First-principles data

formula & symmetry & theory & volume [Å³/atom] \\
\hline
Ge$_{2}$SrTe$_{3}$ & Immm & PET-OMat-S (machine-learned potential) & 31 \\